Crystal & Space group & Case & Method & Remark & Result & experimental value \\
\hline
CuTaO$_{3}$ & C2/m, no. 12 & temperature: 300, bands: hse06, carriers: electrons, doping: 19 & phonons at Γ and the response to a field (r2SCAN+U) & - & static relative permittivity supplied to AMSET 12.4; ħω_po 66 meV & - \\
(113) Mg$_{3}$ZnGa$_{3}$ surface & C2/m, no. 12 & - & PBEsol & - & work function φ 4.05 eV & - \\
(11$\bar{2}$1) Sc$_{3}$Co$_{2}$In$_{4}$ surface & P$\bar{6}$, no. 174 & - & r2SCAN & - & γ$_{surf}$ 1.23 J m⁻² & - \\
La$_{3}$BiO$_{6}$ & C2/m, no. 12 & - & r2SCAN & - & bulk elastic modulus 102 GPa & - \\
Li$_{3}$ScO$_{3}$ & R$\bar{3}$, no. 148 & - & an optimally tuned hybrid (PBE-based) & - & calculated smallest vertical gap minus fundamental gap at the optimally tuned hybrid level 0.26 eV; tuned amount of Fock exchange in the short range 30.3 %; spatial spread of the Wannier orbital on which the hybrid functional is tuned 0.99 Å² & - \\
ullmannite-type PdSbS & - & - & PBEsol & - & modulus of rigidity 38 GPa; Young modulus 103 GPa & - \\
AgZn2InTe4 & I-42m & - & r2SCANh, of the electrons alone, at long wavelengths & - & birefringence δ 0.019; optical refractive index 2.825 & - \\
hexagonal MnPtGa & - & - & r2SCAN, from the optical spectrum & - & plasma frequency ω$_{p}$ of the free electrons 6.71 eV & - \\
(100) Li$_{2}$MgTiO$_{4}$ surface & I$\bar{4}$m2, no. 119 & - & r2SCAN+rVV10 & - & ionization energy 5.98 eV & - \\
(103) Ag$_{2}$CdSiTe$_{4}$ surface & I$\bar{4}$2m, no. 121 & - & r2SCAN+rVV10 & - & γ$_{surf}$ 0.44 J m⁻² & - \\
Ti$_{2}$Rh$_{3}$ & I4/mmm, no. 139 & - & r2SCAN & - & calculated electronic band gap 0.00 eV & - \\
Cu$_{2}$SnTe$_{3}$ & Imm2, no. 44 & - & r2SCAN & - & density 6.06 g cm⁻³; energy above the convex hull of competing phases 14 meV per atom; cohesive energy per atom 3.15 eV/atom; DOS at E$_{F}$ 0.07 per eV per atom & Cu2SnTe3 (cubic, F-43m): density = 6.29 g/cm³ (X-ray density from lattice parameters) \\
Sr$_{8}$Bi$_{5}$Cl & I$\bar{4}$, no. 82 & - & r2SCAN+rVV10 & - & atomic volume 36.3 A^3/atom & - \\
ordered Cd$_{0.25}$Zn$_{0.75}$Se & Pmn2$_{1}$, no. 31 & - & perturbation theory (r2SCAN) & - & high-frequency dielectric constant used as input to AMSET 6.3 & - \\
Mg7Pt2Au2 & Imm2 & - & r2SCAN & - & width of the energy window where the principal components of Re ε differ in sign 0.00 eV; C*$_{ab}$ 3; lightness L* 86; CIE a* 3; b* 1; lowest of the three principal plasma energies 4.82 eV & - \\
BaAu2SiSe4 & I222 & - & r2SCAN+rVV10 & - & modulus of rigidity 11 GPa; Young modulus 30 GPa & - \\
Nd$_{3}$UO$_{6}$Cl$_{3}$ & P6$_{3}$/m, no. 176 & - & HSE06 & 4f levels left out & calculated electronic band gap 2.98 eV & - \\
Y2ScN3 & P-3m1 & - & G0W0@r2SCAN (with r2SCAN's spin-orbit coupling added) & - & calculated minimum direct band gap (G0W0+SOC) 1.68 eV; smallest vertical gap minus band gap by single-shot GW including spin-orbit effects 0.61 eV & - \\
Zn$_{2}$GeS$_{4}$ & I$\bar{4}$2m, no. 121 & - & HSE06, on the structure from B3LYP & - & ε$_{∞}$ (HSE06) 5.04 & - \\
ordered ZnTe$_{0.5}$S$_{0.5}$ & Cm, no. 8 & - & HSEsol & - & static relative permittivity 9.4 & - \\
Co$_{7}$Ge & Cmmm, no. 65 & - & r2SCAN & - & E$_{f}$ 0.03 eV/atom & - \\
MgMnB$_{2}$O$_{5}$ & P$\bar{1}$, no. 2 & - & HSE06 & - & HSE06 integrated intensity of the strongest infrared band 1895 km/mol per formula unit; total IR intensity per unit volume (HSE06) 79.51 km/mol per Å³; HSE06 intensity of the strongest IR band as a share of the total IR intensity 27 %; maximum phonon frequency ω$_{max}$ at Γ (HSE06, no NAC) 1483 cm^-1 & - \\
Ga$_{2}$Si$_{2}$O$_{7}$ & P2$_{1}$/c, no. 14 & - & r2SCAN & - & atomic volume 11.0 A^3/atom & - \\
Ag2CuMnO4 & C2/m & - & r2SCAN+U & - & E$_{f}$ -1.03 eV/atom & - \\